Computed values

formula	symmetry	case	functional	result	experimental value
TlLaTe2	P63/mmc	-	r²SCAN+rVV10	average volume per atom 37.6 Å3/atom	-
MgPd8Sb2	Immm	(012) surface	r2SCAN meta-GGA	surface formation energy 1.31 J m⁻²	-
D03 CoFe₃	-	-	r2SCAN meta-GGA	maximum magnetic moment on an individual atom 2.87 μB; saturation magnetisation μ_0M_s 2.48 T; unsigned degree of spin polarisation at E_F 21 %; ferromagnetic stabilization energy relative to the lowest competing magnetic order 290 meV per magnetic atom	CoFe3 (phase not stated): saturation magnetisation = 2.504 T (298 K)
VAuO₃	Imma, No. 74	-	r2SCAN meta-GGA	formation energy -1.68 eV atom⁻¹	-
(201̄)-oriented PdLa₄O₇ surface	C2/m, No. 12	-	r2SCAN meta-GGA	surface formation energy 0.74 J m⁻²	-
(111)-oriented SnAl₇Cu₂₄ surface	Fm3̄m, No. 225	-	r2SCAN meta-GGA	surface formation energy 1.64 J m⁻²	-
AlPoI	Pmn2₁, No. 31	point defect Be_Al	the study of a defect (r²SCAN+rVV10, against HSE06's band edges, with one trapped carrier's self-interaction removed)	peak position of the acceptor luminescence band 1.80 eV; defect formation energy E_f (E_F at midgap, most favorable chemical potentials) 0.47 eV	-
PtSr₅Se₄	R3̄m, No. 166	-	r²SCAN+rVV10	magnetic moment per atom 0.00 μB/atom	-